With r2SCAN+D4, we obtain for As3SeS5I (space group P1) a magnetic moment per atom of 0.00 μB per atom.
Calculations on CrMg2F6 (space group P2/m) with r2SCAN+U yield a magnetic moment per atom of 0.00 μB per atom.